Calculated properties

Pb2Cd2S3Te in Pm, uniaxial ε_[010] = +4.5%, ε_⊥ = 0 by r²SCAN -> lowest q = 0 optical phonon frequency ν_opt (minus sign if imaginary) 25.51 1/cm, direction-averaged optical dielectric constant 7.537, mean long-wavelength refractive index 2.745